[DFT-r2SCAN] CdSe2Zn (space group #26), (010)-oriented surface, slab thickness = 14.4 Å: mean nearest-neighbour (NN) spacing = 2.498 Å, geometric slab thickness excluding atomic radii = 12.39 Å, shortest nearest-neighbor distance = 2.462 Å
[DFT (LDA)] AsGa2Sb (space group #99), atomically thin sheet, 3-layer slab: mean density of states in a window of roughly ±0.2 eV centred on EF = 0.269 states/eV per atom
[HSE03] alpha-quartz O2Si, (0001)-oriented surface, slab thickness = 5.5 Å: calculated energy band gap = 4.76 eV; vs lab value: bulk O2Si (quartz, P3121): band gap 9.0 eV (approximate)
[DFT (LDA)] Ge3N8Si3 (space group #5), O at the N position (site 1 of 4), 12.5% O-doped (remark: doubtful): total spin magnetic moment of the cell = 0.361 μ_B, maximum atom-resolved spin moment = 0.226 μ_B
[DFT-PBE] In2O3S3V2 (space group #5), Cl at the S position (4-fold site), 11.1% Cl-doped: mean density of states in a window of roughly ±0.4 eV centred on EF = 0.359 states/eV per atom, spin polarization around the Fermi energy = 63.03 %, total spin magnetic moment of the cell = 11.83 μ_B, maximum atom-resolved spin moment = 1.425 μ_B
[DFT (LDA)] HfN3TiZr (space group #44), (010)-oriented surface, slab thickness = 6.7 Å (remark: doubtful: it includes the strain energy of another functional's geometry): surface energy γ = 1.89 J m-2
[DFT-PBE] δ′-Ti2N (space group I41/amd), (001) surface, 4.4 Å film (remark: doubtful: it includes the strain energy of another functional's geometry): surface energy γ = 1.67 J m-2
[DFT-PBE] GaInO4Zn (space group #160), (0001) biaxial strain ε∥ = +0.8%, ordered-cell indexing: calculated largest eigenvalue gap in the neighborhood of the Fermi level = 1.107 eV, calculated gap between the highest occupied and lowest unoccupied levels = 1.107 eV; vs lab value: unstrained GaInO4Zn (phase not stated): band gap 3.4 eV
[PET-OMAD-S (machine-learned potential)] MoSe4W, atomically thin sheet: ΔEf = -0.53 eV/atom
[DFT (LDA)] Se3TeW2 (space group #31) (remark: doubtful: it includes the strain energy of another functional's geometry): ΔEf = -0.46 eV/atom
[WC] CHf2In MAX phase (space group #194), Sn at the In position, +1.5% biaxial strain in the (0001) plane (indexed on the ordered cell), 12.5% Sn doping: mean density of states in a window of roughly ±0.4 eV centred on EF = 0.263 states/eV per atom
[MS2] Ge2Si3Sn (space group #44), (010)-oriented surface, 8.1 Å film with H-terminated surfaces: ionization potential = 4.69 eV